bare W(110) versus amorphous Si3N4 with 4.3 NH2 and 4.3 NH per nm², initial uptake of bis(cyclopentadienyl)dimethylhafnium after the inhibitor trimethoxy(propyl)silane (100 Pa; a layer with a one-molecule gap in each cell wherever it stays), precursor at 10 Pa by transition-state theory on r2SCAN+rVV10 (no better than guessing on published processes) (remark: this method missed its lab check on sticking probabilities; first steps on ideal surfaces, not a film's selectivity; one patch of a glass that a learned potential made; the slab has a lower form; this approach missed its lab check on selectivity) => log10(R_W(110)/R_Si3N4) for uptake at 150 °C 8.1